compound & symmetry & system & theory & remark & result \\
\hline
(111)-oriented TiN surface & Fm-3m, #225 & 17.1 Å thick slab, stepped cut, 5.98 × 5.98 Å surface cell, γ = 60°, N atom 2.16 Å below the topmost atom on one of the two faces & DFT (r2SCAN) & r2SCAN probably overstates the clean faces' magnetism & Bader charge -1.73 e; nearest N–Ti separation 2.007 Å \\
(211)-oriented SrO surface & Fm-3m, #225 & 15.8 Å thick slab, stepped cleavage, 7.30 × 8.94 Å surface cell, O atom 1.11 Å below the topmost atom & DFT (r2SCAN) & may depend on the slab's thickness & Bader charge -1.50 e; nearest O–Sr separation 2.256 Å \\